First-principles data

| Crystal | Space group | Theory | Lowest ω_opt(Γ) (< 0 if imaginary) [cm-1] |
|---|---|---|---|
| CaHf2Pt2 | I4/mmm, no. 139 | PET-OMat-S (machine-learned potential) | 105.5 |